DFT results

- Si0.5Ge0.5(100)-2×1 with 1 ML of H (one on every dimer atom), Si atom (in Cl5Si2; bonded to 2 Cl and Si, and to Si of the surface) of the adsorbed product of the step Si-H* + Si2Cl6 → Si-Si(SiCl3)Cl2* + HCl (SiCl3 = trichlorosilyl), at a coverage of 0.82/nm²: HSE06 ΔSCF on r2SCAN+rVV10 geometries (remark: not checked against measurements; one random arrangement of the alloy; the product may have lower forms) core-level Si 2p3/2 binding-energy shift (relative to Si bonded to 3 Cl and Si in gaseous Si2Cl6) -2.95 eV
- clean NiSi(010) (Pnma setting, b the shortest axis), Si atom (bonded to 4 O) of intact adsorbed Si(OEt)4, at a coverage of 0.44/nm²: RPBE ΔSCF on r2SCAN+rVV10 geometries (remark: not checked against measurements; the thin slab distorts; the surface is metastable, as it has a lower form) core-level Si 2p3/2 binding-energy shift (relative to Si bonded to 4 O in gaseous Si(OEt)4, after adding the adsorbate-free surface's work function) 0.94 eV
- clean m-HfO2(001), Si atom (bonded to 3 Cl and Si) of intact adsorbed Si2Cl6, at a coverage of 0.95/nm²: HSE06 ΔSCF on r2SCAN+rVV10 geometries (remark: not checked against measurements; the surface is metastable, as it has a lower form; at best metastable, as a reacted form is lower) core-level Si 2p3/2 binding-energy shift (relative to Si bonded to 3 Cl and Si in gaseous Si2Cl6) -1.70 eV
- hydroxylated (111) surface of bixbyite-type In2O3 with a bridging OH coverage of 3.4 nm⁻², Si atom (in C3H9Si; bonded to 3 C, and to O of the surface) of reacted SiMe3Cl (split into C3H9Si (on O) and Cl (on In)), at a coverage of 0.56/nm²: HSE06 ΔSCF on r2SCAN+rVV10 geometries (remark: not checked against measurements; other products may be lower) core-level Si 2p3/2 binding-energy shift (relative to Si bonded to 3 C and Cl in gaseous SiMe3Cl) -2.69 eV
- bare cubic TaN(100), distorted, Si atom (in I2Si; bonded to 2 I, and to Ta of the surface) of reacted SiI4 (split into I2Si (on Ta) and 2 × I (on Ta)), coverage 0.65 per nm²: RPBE ΔSCF on r2SCAN+rVV10 geometries (remark: not checked against measurements; the thin slab distorts; the surface is metastable, as it has a lower form; the slab is probably too thin, so it may be 0.4 eV off; other products may be lower) core-level Si 2p3/2 binding-energy shift (relative to Si bonded to 4 I in gaseous SiI4, after adding the adsorbate-free surface's work function) -5.64 eV
- bare Pd(111), Si atom (bonded to 2 N and 2 C) of intact adsorbed SiMe2(NMe2)2, coverage 0.95 per nm²: PBEsol ΔSCF on r2SCAN+rVV10 geometries (remark: not checked against measurements) core-level Si 2p3/2 binding-energy shift (relative to Si bonded to 2 N and 2 C in gaseous SiMe2(NMe2)2, after adding the adsorbate-free surface's work function) 0.83 eV
- OH-terminated GaN(0001) with H2O replacing OH on one in four of the top Ga atoms, Si atom (in SiH3; bonded to 3 H, and to O of the surface) of the adsorbed product of the step O-H* + SiH3(NiPr2) → O-SiH3* + HNiPr2, at a coverage of 0.95/nm²: PBEsol ΔSCF on r2SCAN+rVV10 geometries (remark: not checked against measurements; the slab has an unscreened polarization field; the surface is metastable, as it has a lower form; the product may have lower forms) core-level Si 2p3/2 binding-energy shift (relative to Si bonded to 3 H and N in gaseous SiH3(NiPr2)) -0.66 eV
- clean Cu(111), Si atom (in SiH3; bonded to 3 H, and to 3 Cu of the surface) of the adsorbed product of the step SiH3(NiPr2) → SiH3* + NiPr2*, at a coverage of 1.14/nm²: r2SCAN ΔSCF on r2SCAN+rVV10 geometries (remark: not checked against measurements; the product may have lower forms) core-level Si 2p3/2 binding-energy shift (relative to Si bonded to 3 H and N in gaseous SiH3(NiPr2), after adding the adsorbate-free surface's work function) -1.91 eV, initial-state part of the Si 2p3/2 shift (relative to Si bonded to 3 H and N in gaseous SiH3(NiPr2), after adding the adsorbate-free surface's work function) 1.15 eV, final-state (screening) part of the Si 2p3/2 shift (relative to Si bonded to 3 H and N in gaseous SiH3(NiPr2), after adding the adsorbate-free surface's work function) -3.06 eV
- hydroxylated monoclinic ZrO2(-111), with 4.5 bridging OH per nm², Si atom (bonded to 2 H and 2 I, and to 2 O of the surface) of intact adsorbed SiH2I2, coverage 0.75 per nm²: PBEsol ΔSCF on r2SCAN+rVV10 geometries (remark: not checked against measurements; at best metastable, as a reacted form is lower; a bond of the surface opens) core-level Si 2p3/2 binding-energy shift (relative to Si bonded to 2 H and 2 I in gaseous SiH2I2) -2.10 eV
- bare, unpassivated (111) Cu2O, Si atom (in C3H9Si; bonded to 3 C, and to O of the surface) of reacted SiMe3Cl (split into C3H9Si (on Cu and O) and Cl (on Cu)), at a coverage of 0.81/nm²: PBEsol ΔSCF on r2SCAN+rVV10 geometries (remark: not checked against measurements; another termination may be more stable; the surface is metastable, as it has a lower form; includes a rearrangement of the slab; other products may be lower) core-level Si 2p3/2 binding-energy shift (relative to Si bonded to 3 C and Cl in gaseous SiMe3Cl) -0.67 eV
- α-cristobalite SiO2(101) with 4.9 F per nm², Si atom (bonded to 2 N and 2 C) of intact adsorbed SiMe2(NMe2)2, coverage 0.61 per nm²: HSE06 ΔSCF on r2SCAN+rVV10 geometries (remark: not checked against measurements) core-level Si 2p3/2 binding-energy shift (relative to Si bonded to 2 N and 2 C in gaseous SiMe2(NMe2)2) 1.42 eV